Calculated properties

1. ligand-transfer intermediate in the gas-phase reaction NiCl2 + Al(CH3)3 → Ni(CH3)Cl + Al(CH3)2Cl, spin triplet, original bonds retained alongside the new ones: ωB97X-V length of the additional Ni-Al bond between the two reactants 2.34 Å, Mayer bond order of the extra nickel–aluminum bond connecting the two reactant fragments 0.29, length of the additional Ni-C bond between the two reactants 2.23 Å, Mayer bond order of the extra nickel–carbon bond connecting the two reactant fragments 0.46, sum of Hirshfeld charges on the atoms of the first reactant -0.15 e, total spin population on the atoms of the first reactant 1.80